DFT results

Q: What does DFT-r2SCAN give for Cs2K2ZnP2 [#166] (+1.5% biaxial strain in the (11-20) plane, other dimensions held)?
A: The mean nearest-neighbour (NN) spacing is 2.905 angstrom, the shortest P–X distance (X in the first shell) is 2.208 angstrom and the distance from P to its farthest first-shell neighbor is 2.208 angstrom.

Task: estimate the DFT-r2SCAN result for TlMgGaCl6 [#149] (on the lattice of TlMgInCl6).
Answer: mean nearest-neighbour (NN) spacing 2.515 angstrom and avg. NN distance at the Ga site (6 neighbors) 2.401 angstrom

Q: What does DFT-HSE06 give for BaAg2SiSe4 [I-42m] (+1.5% biaxial strain in the (001) plane, other dimensions held)?
A: The mean nearest-neighbour (NN) spacing is 2.550 angstrom, the shortest Ba–X distance (X in the first shell) is 3.465 angstrom and the distance from Ba to its farthest first-shell neighbor is 3.467 angstrom.

Task: estimate the DFT-r2SCAN result for V2CuSi [P4/mmm] (on the lattice of V2CuAl).
Answer: mean nearest-neighbour (NN) spacing 2.508 angstrom and avg. NN distance at the Si site (12 neighbors) 2.658 angstrom